First-principles data

scalar-relativistic r²SCAN run on isolated system of one neutral chlorine atom and one neutral barium atom, lowest electronic state found, classical scattering by the repulsive part of the potential, Ba striking Cl at rest, by laboratory energy (remark: not checked against measurements) finished: nuclear stopping cross section (at 487 eV) = 780 eV Å², nuclear stopping cross section (at 1462 eV) = 1380 eV Å², nuclear stopping cross section (at 4874 eV) = 2240 eV Å², nuclear stopping cross section (at 14621 eV) = 3240 eV Å²
scalar-relativistic r²SCAN run on isolated system of one neutral zinc atom and one neutral thallium atom, lowest electronic state found, classical scattering by the repulsive part of the potential, Tl striking Zn at rest, by laboratory energy (remark: not checked against measurements) finished: nuclear stopping cross section (at 413 eV) = 727 eV Å², nuclear stopping cross section (at 1238 eV) = 1410 eV Å², nuclear stopping cross section (at 4126 eV) = 2630 eV Å², nuclear stopping cross section (at 12378 eV) = 4390 eV Å²
scalar-relativistic r²SCAN run on isolated system of one neutral hafnium atom and one neutral lead atom, lowest electronic state found, classical scattering by the repulsive part of the potential, Hf striking Pb at rest, by laboratory energy (remark: not checked against measurements) finished: nuclear stopping cross section (at 186 eV) = 550 eV Å², nuclear stopping cross section (at 558 eV) = 1070 eV Å², nuclear stopping cross section (at 1861 eV) = 2090 eV Å², nuclear stopping cross section (at 5584 eV) = 3670 eV Å²
scalar-relativistic r²SCAN run on isolated system of one neutral scandium atom and one neutral tungsten atom, lowest electronic state found, classical scattering by the repulsive part of the potential, W striking Sc at rest, by laboratory energy (remark: not checked against measurements) finished: nuclear stopping cross section (at 509 eV) = 650 eV Å², nuclear stopping cross section (at 1527 eV) = 1260 eV Å², nuclear stopping cross section (at 5089 eV) = 2360 eV Å², nuclear stopping cross section (at 15268 eV) = 3760 eV Å²
scalar-relativistic r²SCAN run on an isolated pair of neutral Ta and Bi atoms, lowest electronic state found, classical scattering by the repulsive part of the potential, Ta striking Bi at rest, by laboratory energy (remark: not checked against measurements) finished: nuclear stopping cross section (at 187 eV) = 564 eV Å², nuclear stopping cross section (at 560 eV) = 1100 eV Å², nuclear stopping cross section (at 1866 eV) = 2140 eV Å², nuclear stopping cross section (at 5598 eV) = 3730 eV Å²
scalar-relativistic r²SCAN run on an isolated pair of neutral O and S atoms, lowest electronic state found, classical scattering by the repulsive part of the potential, S striking O at rest, by laboratory energy (remark: not checked against measurements) finished: nuclear stopping cross section (at 300 eV) = 265 eV Å², nuclear stopping cross section (at 901 eV) = 467 eV Å², nuclear stopping cross section (at 3004 eV) = 645 eV Å², nuclear stopping cross section (at 9012 eV) = 768 eV Å²
scalar-relativistic r²SCAN run on isolated system of one neutral aluminum atom and one neutral lead atom, lowest electronic state found, classical scattering by the repulsive part of the potential, Pb striking Al at rest, by laboratory energy (remark: not checked against measurements) finished: nuclear stopping cross section (at 868 eV) = 740 eV Å², nuclear stopping cross section (at 2604 eV) = 1370 eV Å², nuclear stopping cross section (at 8679 eV) = 2370 eV Å², nuclear stopping cross section (at 26038 eV) = 3540 eV Å²
scalar-relativistic r²SCAN run on an isolated pair of neutral Zr and Ag atoms, lowest electronic state found, classical scattering by the repulsive part of the potential, Zr striking Ag at rest, by laboratory energy (remark: not checked against measurements) finished: nuclear stopping cross section (at 185 eV) = 439 eV Å², nuclear stopping cross section (at 554 eV) = 850 eV Å², nuclear stopping cross section (at 1846 eV) = 1640 eV Å², nuclear stopping cross section (at 5537 eV) = 2630 eV Å²
scalar-relativistic r²SCAN run on isolated system of one neutral helium atom and one neutral cesium atom, lowest electronic state found, classical scattering by the repulsive part of the potential, Cs striking He at rest, by laboratory energy (remark: not checked against measurements) finished: nuclear stopping cross section (at 3420 eV) = 401 eV Å², nuclear stopping cross section (at 10261 eV) = 588 eV Å², nuclear stopping cross section (at 34205 eV) = 761 eV Å², nuclear stopping cross section (at 102614 eV) = 849 eV Å²
scalar-relativistic r²SCAN run on isolated system of one neutral helium atom and one neutral molybdenum atom, lowest electronic state found, classical scattering by the repulsive part of the potential, He striking Mo at rest, by laboratory energy (remark: not checked against measurements) finished: nuclear stopping cross section (at 104 eV) = 12.9 eV Å², nuclear stopping cross section (at 313 eV) = 19.5 eV Å², nuclear stopping cross section (at 1042 eV) = 26.0 eV Å², nuclear stopping cross section (at 3125 eV) = 27.0 eV Å²
scalar-relativistic r²SCAN run on isolated system of one neutral neon atom and one neutral rhenium atom, lowest electronic state found, classical scattering by the repulsive part of the potential, Ne striking Re at rest, by laboratory energy (remark: not checked against measurements) finished: nuclear stopping cross section (at 111 eV) = 65.2 eV Å², nuclear stopping cross section (at 333 eV) = 116 eV Å², nuclear stopping cross section (at 1108 eV) = 203 eV Å², nuclear stopping cross section (at 3325 eV) = 305 eV Å²
scalar-relativistic r²SCAN run on an isolated pair of neutral Ar and Mo atoms, lowest electronic state found, classical scattering by the repulsive part of the potential, Mo striking Ar at rest, by laboratory energy (remark: not checked against measurements) finished: nuclear stopping cross section (at 340 eV) = 578 eV Å², nuclear stopping cross section (at 1021 eV) = 1040 eV Å², nuclear stopping cross section (at 3402 eV) = 1780 eV Å², nuclear stopping cross section (at 10206 eV) = 2570 eV Å²
scalar-relativistic r²SCAN run on an isolated pair of neutral Ni and Cd atoms, lowest electronic state found, classical scattering by the repulsive part of the potential, Ni striking Cd at rest, by laboratory energy (remark: not checked against measurements) finished: nuclear stopping cross section (at 152 eV) = 294 eV Å², nuclear stopping cross section (at 457 eV) = 551 eV Å², nuclear stopping cross section (at 1522 eV) = 992 eV Å², nuclear stopping cross section (at 4566 eV) = 1610 eV Å²
scalar-relativistic r²SCAN run on an isolated pair of neutral Ar and Te atoms, lowest electronic state found, classical scattering by the repulsive part of the potential, Ar striking Te at rest, by laboratory energy (remark: not checked against measurements) finished: nuclear stopping cross section (at 131 eV) = 228 eV Å², nuclear stopping cross section (at 394 eV) = 405 eV Å², nuclear stopping cross section (at 1313 eV) = 676 eV Å², nuclear stopping cross section (at 3939 eV) = 984 eV Å²
scalar-relativistic r²SCAN run on isolated system of one neutral argon atom and one neutral osmium atom, lowest electronic state found, classical scattering by the repulsive part of the potential, Ar striking Os at rest, by laboratory energy (remark: not checked against measurements) finished: nuclear stopping cross section (at 121 eV) = 145 eV Å², nuclear stopping cross section (at 363 eV) = 273 eV Å², nuclear stopping cross section (at 1210 eV) = 497 eV Å², nuclear stopping cross section (at 3630 eV) = 771 eV Å²
scalar-relativistic r²SCAN run on isolated system of one neutral silver atom and one neutral iodine atom, lowest electronic state found, classical scattering by the repulsive part of the potential, Ag striking I at rest, by laboratory energy (remark: not checked against measurements) finished: nuclear stopping cross section (at 185 eV) = 494 eV Å², nuclear stopping cross section (at 555 eV) = 983 eV Å², nuclear stopping cross section (at 1850 eV) = 1870 eV Å², nuclear stopping cross section (at 5550 eV) = 3030 eV Å²
scalar-relativistic r²SCAN run on an isolated pair of neutral Fe and Ba atoms, lowest electronic state found, classical scattering by the repulsive part of the potential, Ba striking Fe at rest, by laboratory energy (remark: not checked against measurements) finished: nuclear stopping cross section (at 346 eV) = 589 eV Å², nuclear stopping cross section (at 1038 eV) = 1150 eV Å², nuclear stopping cross section (at 3459 eV) = 2160 eV Å², nuclear stopping cross section (at 10377 eV) = 3430 eV Å²
scalar-relativistic r²SCAN run on isolated system of one neutral zinc atom and one neutral silver atom, lowest electronic state found, classical scattering by the repulsive part of the potential, Zn striking Ag at rest, by laboratory energy (remark: not checked against measurements) finished: nuclear stopping cross section (at 161 eV) = 329 eV Å², nuclear stopping cross section (at 482 eV) = 623 eV Å², nuclear stopping cross section (at 1606 eV) = 1120 eV Å², nuclear stopping cross section (at 4818 eV) = 1810 eV Å²
scalar-relativistic r²SCAN run on isolated system of one neutral helium atom and one neutral xenon atom, lowest electronic state found, classical scattering by the repulsive part of the potential, Xe striking He at rest, by laboratory energy (remark: this method missed its lab check on noble gases' repulsion below 80 eV) finished: nuclear stopping cross section (at 3380 eV) = 398 eV Å², nuclear stopping cross section (at 10141 eV) = 582 eV Å², nuclear stopping cross section (at 33802 eV) = 753 eV Å², nuclear stopping cross section (at 101406 eV) = 837 eV Å²
scalar-relativistic r²SCAN run on isolated system of one neutral boron atom and one neutral rubidium atom, lowest electronic state found, classical scattering by the repulsive part of the potential, Rb striking B at rest, by laboratory energy (remark: not checked against measurements) finished: nuclear stopping cross section (at 891 eV) = 453 eV Å², nuclear stopping cross section (at 2672 eV) = 718 eV Å², nuclear stopping cross section (at 8906 eV) = 1030 eV Å², nuclear stopping cross section (at 26719 eV) = 1260 eV Å²
scalar-relativistic r²SCAN run on isolated system of one neutral oxygen atom and one neutral platinum atom, lowest electronic state found, classical scattering by the repulsive part of the potential, Pt striking O at rest, by laboratory energy (remark: not checked against measurements) finished: nuclear stopping cross section (at 1319 eV) = 527 eV Å², nuclear stopping cross section (at 3958 eV) = 993 eV Å², nuclear stopping cross section (at 13194 eV) = 1770 eV Å², nuclear stopping cross section (at 39581 eV) = 2590 eV Å²
scalar-relativistic r²SCAN run on an isolated pair of neutral Cr and Zr atoms, lowest electronic state found, classical scattering by the repulsive part of the potential, Zr striking Cr at rest, by laboratory energy (remark: not checked against measurements) finished: nuclear stopping cross section (at 275 eV) = 459 eV Å², nuclear stopping cross section (at 826 eV) = 898 eV Å², nuclear stopping cross section (at 2754 eV) = 1690 eV Å², nuclear stopping cross section (at 8263 eV) = 2570 eV Å²
scalar-relativistic r²SCAN run on isolated system of one neutral oxygen atom and one neutral silver atom, lowest electronic state found, classical scattering by the repulsive part of the potential, O striking Ag at rest, by laboratory energy (remark: not checked against measurements) finished: nuclear stopping cross section (at 115 eV) = 71.2 eV Å², nuclear stopping cross section (at 344 eV) = 127 eV Å², nuclear stopping cross section (at 1148 eV) = 217 eV Å², nuclear stopping cross section (at 3445 eV) = 298 eV Å²
scalar-relativistic r²SCAN run on an isolated pair of neutral Li and N atoms, lowest electronic state found, classical scattering by the repulsive part of the potential, Li striking N at rest, by laboratory energy (remark: not checked against measurements) finished: nuclear stopping cross section (at 150 eV) = 49.3 eV Å², nuclear stopping cross section (at 449 eV) = 66.0 eV Å², nuclear stopping cross section (at 1495 eV) = 74.2 eV Å², nuclear stopping cross section (at 4486 eV) = 60.9 eV Å²
scalar-relativistic r²SCAN run on isolated system of one neutral manganese atom and one neutral tin atom, lowest electronic state found, classical scattering by the repulsive part of the potential, Mn striking Sn at rest, by laboratory energy (remark: not checked against measurements) finished: nuclear stopping cross section (at 146 eV) = 286 eV Å², nuclear stopping cross section (at 439 eV) = 524 eV Å², nuclear stopping cross section (at 1463 eV) = 917 eV Å², nuclear stopping cross section (at 4388 eV) = 1460 eV Å²
scalar-relativistic r²SCAN run on an isolated pair of neutral K and Au atoms, lowest electronic state found, classical scattering by the repulsive part of the potential, K striking Au at rest, by laboratory energy (remark: not checked against measurements) finished: nuclear stopping cross section (at 120 eV) = 146 eV Å², nuclear stopping cross section (at 360 eV) = 273 eV Å², nuclear stopping cross section (at 1199 eV) = 504 eV Å², nuclear stopping cross section (at 3596 eV) = 788 eV Å²
scalar-relativistic r²SCAN run on an isolated pair of neutral Cr and Ge atoms, lowest electronic state found, classical scattering by the repulsive part of the potential, Cr striking Ge at rest, by laboratory energy (remark: not checked against measurements) finished: nuclear stopping cross section (at 172 eV) = 306 eV Å², nuclear stopping cross section (at 515 eV) = 559 eV Å², nuclear stopping cross section (at 1716 eV) = 947 eV Å², nuclear stopping cross section (at 5148 eV) = 1450 eV Å²
scalar-relativistic r²SCAN run on isolated system of one neutral boron atom and one neutral sulfur atom, lowest electronic state found, classical scattering by the repulsive part of the potential, S striking B at rest, by laboratory energy (remark: not checked against measurements) finished: nuclear stopping cross section (at 397 eV) = 280 eV Å², nuclear stopping cross section (at 1190 eV) = 406 eV Å², nuclear stopping cross section (at 3966 eV) = 544 eV Å², nuclear stopping cross section (at 11897 eV) = 581 eV Å²
scalar-relativistic r²SCAN run on isolated system of one neutral beryllium atom and one neutral palladium atom, lowest electronic state found, classical scattering by the repulsive part of the potential, Pd striking Be at rest, by laboratory energy (remark: not checked against measurements) finished: nuclear stopping cross section (at 1281 eV) = 404 eV Å², nuclear stopping cross section (at 3843 eV) = 676 eV Å², nuclear stopping cross section (at 12808 eV) = 1000 eV Å², nuclear stopping cross section (at 38425 eV) = 1270 eV Å²
scalar-relativistic r²SCAN run on isolated system of one neutral cadmium atom and one neutral gold atom, lowest electronic state found, classical scattering by the repulsive part of the potential, Cd striking Au at rest, by laboratory energy (remark: not checked against measurements) finished: nuclear stopping cross section (at 157 eV) = 415 eV Å², nuclear stopping cross section (at 471 eV) = 814 eV Å², nuclear stopping cross section (at 1571 eV) = 1560 eV Å², nuclear stopping cross section (at 4712 eV) = 2640 eV Å²
scalar-relativistic r²SCAN run on isolated system of one neutral helium atom and one neutral thallium atom, lowest electronic state found, classical scattering by the repulsive part of the potential, Tl striking He at rest, by laboratory energy (remark: not checked against measurements) finished: nuclear stopping cross section (at 5206 eV) = 378 eV Å², nuclear stopping cross section (at 15619 eV) = 579 eV Å², nuclear stopping cross section (at 52062 eV) = 828 eV Å², nuclear stopping cross section (at 156185 eV) = 987 eV Å²
scalar-relativistic r²SCAN run on isolated system of one neutral cadmium atom and one neutral bismuth atom, lowest electronic state found, classical scattering by the repulsive part of the potential, Bi striking Cd at rest, by laboratory energy (remark: not checked against measurements) finished: nuclear stopping cross section (at 286 eV) = 766 eV Å², nuclear stopping cross section (at 858 eV) = 1520 eV Å², nuclear stopping cross section (at 2859 eV) = 2940 eV Å², nuclear stopping cross section (at 8577 eV) = 4950 eV Å²